Computed values

With SCAN+rVV10, we obtain for a neutral platinum antisite on the aluminum site in platinum aluminum silicide PtAl4Si (P4/mmm, No. 123) (24-atom cell, from the pure elements) (remark: doubtful: it includes the strain energy of another functional's geometry) a formation energy of -0.7 eV.
Calculations on a neutral lithium antisite on the antimony site in lithium palladium antimonide Li2PdSb (F-43m, No. 216) (32-atom cell, from the pure elements) with vdW-DF3-opt1 (remark: doubtful: it includes the strain energy of another functional's geometry) yield a formation energy of 1.5 eV.
With r2SCAN, we obtain for a neutral O interstitial in MgNi4O8 (R-3m) (26-atom cell, from the pure elements) a formation energy of 1.6 eV.
With PET-OMat-S (machine-learned potential), we obtain for a neutral gallium vacancy in copper gallium bromide CuGaBr4 (I-4, No. 82) (30-atom cell, from the pure elements) a formation energy of 4.1 eV.
Calculations on a neutral Sn vacancy (next to 3 S and 3 Se) in TaSn2S4Se2 (P1) (36-atom cell, from the pure elements) with HSE06+D3(BJ) (remark: doubtful: it includes the strain energy of another functional's geometry) yield a formation energy of 2.7 eV.
With WC, we obtain for a neutral tantalum antisite on the molybdenum site in MoTa2Si2C5 (P3m1, No. 156) (40-atom cell, from the pure elements) (remark: doubtful: it includes the strain energy of another functional's geometry) a formation energy of -1.0 eV.
With r2SCAN, we obtain for a neutral beryllium antisite on the zinc site in magnesium beryllium zinc telluride MgBeZnTe3 (P3m1, No. 156) (24-atom cell, from the pure elements) a formation energy of 0.3 eV.
With MACE-MPA-0 (machine-learned potential), we obtain for neutral oxygen at an interstitial site in gallium aluminum nitride Ga5AlN6 (Pm, No. 6) (24-atom cell, from the pure elements) a formation energy of 1.1 eV.
With PBEsol, we obtain for a neutral Mn-on-Zn antisite in Mn2ZnC (P63/mmc) (32-atom cell, from the pure elements) a formation energy of 1.2 eV.
Calculations on a neutral titanium vacancy (site 2 of 4) in Ti6InBi intermetallic (Amm2, No. 38) (32-atom cell, from the pure elements) with PBEsol yield a formation energy of 1.5 eV.
With AM05, we obtain for a neutral cadmium vacancy (site 3 of 3) in ZnCd3S2Te2 (P3m1, No. 156) (32-atom cell, from the pure elements) (remark: doubtful: it includes the strain energy of another functional's geometry) a formation energy of 2.5 eV.
With LDA, we obtain for a neutral silicon antisite on the indium site in chromium indium silicide Cr6InSi (Pm-3, No. 200) (32-atom cell, from the pure elements) (remark: doubtful: it includes the strain energy of another functional's geometry) a formation energy of -2.2 eV.
With PET-MAD-S 1.6 (machine-learned potential), we obtain for a neutral copper vacancy in MgAuCu2 intermetallic (P4/mmm, No. 123) (32-atom cell, from the pure elements) a formation energy of 0.5 eV.
With r2SCAN, we obtain for a neutral Ga vacancy in Zr4IrGa (P4/mcc) (24-atom cell, from the pure elements) a formation energy of 2.6 eV.
Calculations on a neutral arsenic vacancy in Y8SbAs3Te4 (R-3m, No. 166) (32-atom cell, from the pure elements) with PBEsol yield a formation energy of 4.1 eV.
With r2SCAN, we obtain for a neutral oxygen vacancy (site 4 of 5) in sodium lithium tungsten oxide Na3LiWO5 (P-1, No. 2) (40-atom cell, from the pure elements) a formation energy of 5.9 eV.
Calculations on a neutral vanadium antisite on the tin site in V3Sn intermetallic (P4/mmm, No. 123) (32-atom cell, V-rich) with r2SCAN yield a formation energy of 0.3 eV.
With LDA, we obtain for a neutral mercury antisite on the sulfur site (site 1 of 4) in Zn5HgS4Se2 (P1, No. 1) (24-atom cell, from the pure elements) (remark: doubtful: it includes the strain energy of another functional's geometry) a formation energy of 4.0 eV.
Calculations on the neutral rubidium self-interstitial in rubidium cyanamide (C2/m, No. 12) (35-atom cell, from the pure elements) with PBEsol yield a formation energy of 3.0 eV.
Calculations on a neutral gold vacancy in CaAuZn3 intermetallic (C2/c, No. 15) (30-atom cell, from the pure elements) with SG4 (remark: doubtful: it includes the strain energy of another functional's geometry) yield a formation energy of 1.7 eV.
Calculations on the neutral phosphorus self-interstitial in Ga6NP3As2 (Pm, No. 6) (24-atom cell, from the pure elements) with PET-OMAD-S (machine-learned potential) yield a formation energy of 1.3 eV.
Calculations on a neutral Ca vacancy in Ca3Y3AgS8 (R-3m) (30-atom cell, from the pure elements) with r2SCAN yield a formation energy of 4.6 eV.
Calculations on a neutral scandium antisite on the magnesium site in MgSc2Al9 intermetallic (P4/mmm, No. 123) (48-atom cell, from the pure elements) with r2SCAN yield a formation energy of -2.1 eV.
Calculations on a neutral oxygen vacancy (next to 2 Sn and 2 Zn) in tin zinc oxide Sn2ZnO3 (Pmmn, No. 59) (24-atom cell, from the pure elements) with MACE-MPA-0 (machine-learned potential) (remark: doubtful: it includes the strain energy of another functional's geometry) yield a formation energy of 3.2 eV.